{"formula": "ordered In₀.₇₅Al₀.₂₅Sb", "sg": "P4̄3m", "case": "hole carriers", "xc": "r2SCAN+SOC", "remark": "The undoped crystal's own electrons and holes change the coefficient by 10 μV/K or more up to 10¹⁸ per cm³ at 600 K and up to 10¹⁹ at 900 K, and the second set's often at heavier doping and lower temperature too. Those values, of which some even have their sign reversed, hang on the gap, and on giving electrons and holes the same relaxation time. r2SCAN usually makes a gap too narrow. HSE06 gives these bands a gap of 0.60 eV", "Seebeck coefficient at 300 K and a carrier concentration of 1e+18 cm⁻³ [μV K⁻¹]": 421, "Seebeck coefficient at 300 K and a carrier concentration of 1e+19 cm⁻³ [μV K⁻¹]": 230, "Seebeck coefficient at 300 K and a carrier concentration of 1e+20 cm⁻³ [μV K⁻¹]": 82, "Seebeck coefficient at 300 K and a carrier concentration of 1e+21 cm⁻³ [μV K⁻¹]": 29}
{"formula": "Ca₄VF₁₀", "sg": "C2/m", "xc": "r2SCAN+U", "Ca phonon band center [1/cm]": 231, "V phonon band center [1/cm]": 213, "F phonon band center [1/cm]": 277}
{"formula": "BaCuO₂", "sg": "Cmcm", "case": "calculated at 300 K", "xc": "r2SCAN", "heat-carrier mean free path (median) [nm]": 6.8, "median group velocity of heat-carrying phonons [km s⁻¹]": 2.6, "median τph (heat carriers) [ps]": 2.4}
{"formula": "ZnCr₂VO₆", "sg": "P1", "xc": "r2SCAN+U and HSE06", "remark": "signs depend on the cell's orientation", "piezoelectric stress constant (e11) [C/m²]": -0.18, "piezoelectric stress constant (e12) [C/m²]": -0.81, "piezoelectric stress constant (e13) [C/m²]": -0.21, "piezoelectric stress constant (e14) [C/m²]": 0.14, "piezoelectric stress constant (e15) [C/m²]": -0.82, "piezoelectric stress constant (e16) [C/m²]": -0.30}
{"formula": "TaNbO5", "sg": "Cc", "xc": "r2SCAN", "elastic modulus c44 [GPa]": 35.2, "elastic modulus c55 [GPa]": 50.7, "elastic modulus c66 [GPa]": 52.5, "elastic modulus c15 [GPa]": 37.4, "elastic modulus c25 [GPa]": 26.6, "elastic modulus c35 [GPa]": 34.8}
{"formula": "LiGa(NH₂)₄", "sg": "P2₁", "xc": "r2SCAN and r2SCAN+rVV10", "static k value": 4.4}
{"formula": "ordered SrTe₀.₂₅Se₀.₇₅", "sg": "P2/c", "case": "calculated at 600 K", "xc": "r2SCAN+rVV10", "50% thermal conductivity accumulation frequency at 100 nm grain size [1/cm]": 59, "90% thermal conductivity accumulation frequency at 100 nm grain size [1/cm]": 101}
{"formula": "MgCN₂", "sg": "R3̄m", "xc": "r2SCAN", "square root of the per-axis mean-square displacement (MSD) of Mg at 0 K [Å]": 0.053, "square root of the per-axis mean-square displacement (MSD) of C at 0 K [Å]": 0.055, "square root of the per-axis mean-square displacement (MSD) of N at 0 K [Å]": 0.059}
{"formula": "ordered CdTe₀.₇₅S₀.₂₅", "sg": "Pmn2₁", "case": "calculated at 300 K", "xc": "r2SCAN+rVV10", "50% thermal conductivity accumulation frequency at 100 nm grain size [1/cm]": 29, "90% thermal conductivity accumulation frequency at 100 nm grain size [1/cm]": 79}
{"formula": "ordered Mg₀.₂₅Cd₀.₂₅Zn₀.₅O", "sg": "I4̄2m", "xc": "r2SCAN+SOC", "intrinsic S at 900 K [μV K⁻¹]": -596}
{"formula": "ordered AgIn₀.₅Ga₀.₅Te₂", "sg": "I4̄", "xc": "HSE06+SOC", "intrinsic Seebeck coefficient at 600 K with DOS scattering [μV K⁻¹]": -783, "intrinsic Seebeck coefficient at 900 K with DOS scattering [μV K⁻¹]": -522}
{"formula": "Mg₃HgO₄", "sg": "Pmn2₁", "xc": "r2SCAN", "ε∞": 3.81, "ionic part of the relative permittivity": 4.62, "refraction index": 1.95, "double refraction": 0.071, "below-gap reflectance": 0.104, "electronic polarizability volume [Å³ per formula unit]": 12.1}
{"formula": "Ag6ZnF8", "sg": "R-3", "xc": "r2SCAN", "remark": "without LO-TO splitting", "highest-frequency Γ mode without LO–TO splitting [1/cm]": 424}
{"formula": "Ba₂Ti₃O₈", "sg": "C2/m", "case": "hole carriers", "xc": "HSE06+SOC", "Seebeck coefficient at 300 K and a carrier concentration of 1e+18 cm⁻³ [μV K⁻¹]": 677, "Seebeck coefficient at 300 K and a carrier concentration of 1e+19 cm⁻³ [μV K⁻¹]": 479, "Seebeck coefficient at 300 K and a carrier concentration of 1e+20 cm⁻³ [μV K⁻¹]": 284, "Seebeck coefficient at 300 K and a carrier concentration of 1e+21 cm⁻³ [μV K⁻¹]": 118}
{"formula": "MgPtAsO6", "sg": "P-31c", "xc": "r2SCAN", "remark": "without LO-TO splitting", "highest-frequency Γ mode without LO–TO splitting [1/cm]": 698}
{"formula": "Ca₃AlSb₃", "sg": "Pnma", "case": "calculated at 600 K", "xc": "r2SCAN+rVV10", "50% thermal conductivity accumulation frequency at 100 nm grain size [1/cm]": 45, "90% thermal conductivity accumulation frequency at 100 nm grain size [1/cm]": 94}